| compound | space group | case | method | remark | result |
|---|---|---|---|---|---|
| bilayer of a-HfO2 on top of a-SiO2 | - | Si atom (bonded to 3 O at 1.67 to 1.70 Å and 1 Hf at 2.79 Å; 2.8 Å from the defect's centre; 0.9 Å into the amorphous SiO2 from the interface) at an O vacancy with added H (charge -1; 1.6 Å into the amorphous HfO2 from the interface) in a stack | PBEsol ΔSCF on HSE06 geometries | atoms' shifts narrowly missed their lab check; one small model of the interface; includes a wider rearrangement of the stack; atoms move off their sites; the frozen core made Si's shifts 12% too large in test molecules | defect-induced shift in the Si 2p binding energy of the same atom -1.57 eV; initial-state part of the defect-induced Si 2p BE shift (same atom, with vs. without the defect) -1.07 eV; final-state (screening) contribution to the Si 2p binding energy shift relative to the same atom in the defect-free structure -0.50 eV |
| ZrSiO4 | I4_1/amd | phosphorus-for-silicon substitution, charge -1, atom: Si with 4 O at 1.67 to 1.71 Å and 1 P at 2.32 Å, 2.3 Å from the defect | PBEsol ΔSCF on r²SCAN geometries | such values missed their lab check; the frozen core may make Si's shifts 10 to 20% too large | Si 2p core-level shift (CLS) referenced to the ideal bulk crystal -0.50 eV |